* Sr2RuSnO6 [P4/mbm]: HSE06 hybrid DFT largest spin moment on one atom 1.469 μB